{"formula": "Ruddlesden-Popper Ba₂ZrO₄", "sg": "I4/mmm", "xc": "Boltzmann equation in r2SCAN", "proportion of κ_L due to wave-like phonon tunnelling at 300 K (Boltzmann equation, r2SCAN) [%]": 8.31, "κ_L,max/κ_L,min at 300 K (r2SCAN, BTE)": 1.34, "lowest directional κ_L at 300 K (r2SCAN) [W/m·K]": 2.90, "mean phonon Γ/ω at 300 K (r2SCAN BTE) [%]": 4.47, "r2SCAN BTE lattice thermal conductivity at 300 K, averaged over x, y and z [W/m·K]": 3.61}
{"formula": "BeSnSb2", "sg": "I-42d", "xc": "Boltzmann equation in r2SCAN+rVV10", "proportion of κ_L due to wave-like phonon tunnelling at 300 K (Boltzmann equation, r2SCAN) [%]": 0.43, "κ_L,max/κ_L,min at 300 K (r2SCAN, BTE)": 1.15, "300 K lattice thermal conductivity (LTC) in the lowest-κ direction from r2SCAN Boltzmann transport calculations [W/m·K]": 18.27, "mean phonon Γ/ω at 300 K (r2SCAN BTE) [%]": 0.45, "r2SCAN BTE lattice thermal conductivity at 300 K, averaged over x, y and z [W/m·K]": 20.07}
{"formula": "MnSiN₂ (manganese silicon nitride)", "sg": "Pna2₁", "xc": "Boltzmann equation in r2SCAN", "proportion of κ_L due to wave-like phonon tunnelling at 300 K (Boltzmann equation, r2SCAN) [%]": 0.47, "mean phonon Γ/ω at 300 K (r2SCAN BTE) [%]": 0.64}
{"formula": "La6IrO12", "sg": "R-3", "xc": "Boltzmann equation in r2SCAN", "proportion of κ_L due to wave-like phonon tunnelling at 300 K (Boltzmann equation, r2SCAN) [%]": 9.35, "mode-averaged phonon linewidth normalized by frequency at 300 K with the r2SCAN meta-GGA [%]": 2.5}
{"formula": "Al₄Rh₂O₉", "sg": "C2/m", "xc": "Boltzmann equation in r2SCAN", "proportion of κ_L due to wave-like phonon tunnelling at 300 K (Boltzmann equation, r2SCAN) [%]": 2.25, "κ_L,max/κ_L,min at 300 K (r2SCAN, BTE)": 3.13, "300 K lattice thermal conductivity (LTC) in the lowest-κ direction from r2SCAN Boltzmann transport calculations [W/m·K]": 13.91, "mean phonon Γ/ω at 300 K (r2SCAN BTE) [%]": 0.69, "average lattice thermal conductivity at 300 K (r2SCAN) [W/m·K]": 25.2}
{"formula": "Ca3As2O6", "sg": "R-3", "xc": "Boltzmann equation in r2SCAN", "proportion of κ_L due to wave-like phonon tunnelling at 300 K (Boltzmann equation, r2SCAN) [%]": 9.43, "κ_L,max/κ_L,min at 300 K (r2SCAN, BTE)": 1.20, "300 K lattice thermal conductivity (LTC) in the lowest-κ direction from r2SCAN Boltzmann transport calculations [W/m·K]": 3.74, "mode-averaged phonon linewidth normalized by frequency at 300 K with the r2SCAN meta-GGA [%]": 2.5, "r2SCAN BTE lattice thermal conductivity at 300 K, averaged over x, y and z [W/m·K]": 4.25}
{"formula": "ordered Cd₀.₅Zn₀.₅Sb₁.₅As₀.₅", "sg": "P2₁/c", "xc": "Boltzmann equation in r2SCAN", "proportion of κ_L due to wave-like phonon tunnelling at 300 K (Boltzmann equation, r2SCAN) [%]": 2.54, "κ_L,max/κ_L,min at 300 K (r2SCAN, BTE)": 1.35, "300 K lattice thermal conductivity (LTC) in the lowest-κ direction from r2SCAN Boltzmann transport calculations [W/m·K]": 3.81, "mean phonon Γ/ω at 300 K (r2SCAN BTE) [%]": 1.30, "r2SCAN BTE lattice thermal conductivity at 300 K, averaged over x, y and z [W/m·K]": 4.35}
{"formula": "zinc aluminate spinel", "xc": "Boltzmann equation in r2SCAN", "proportion of κ_L due to wave-like phonon tunnelling at 300 K (Boltzmann equation, r2SCAN) [%]": 3.33, "κ_L,max/κ_L,min at 300 K (r2SCAN, BTE)": 1.00, "300 K lattice thermal conductivity (LTC) in the lowest-κ direction from r2SCAN Boltzmann transport calculations [W/m·K]": 29.10, "mean phonon Γ/ω at 300 K (r2SCAN BTE) [%]": 0.79, "r2SCAN BTE lattice thermal conductivity at 300 K, averaged over x, y and z [W/m·K]": 29.10, "direction-averaged κ_L (r2SCAN, 300 K, 20 nm grains) [W/m·K]": 8.3, "experiment": "thermal conductivity 27.3 W/(m K) (ceramic, 97.0% dense, xenon flash)"}